DFT results

Y2ScGaN4 in C2/m, neutral Ga-on-Y antisite, 32-atom cell by HSE06 => calculated largest spacing between adjacent energy levels near the Fermi level 2.049 eV, calculated HOMO-LUMO energy gap ΔEHL 2.049 eV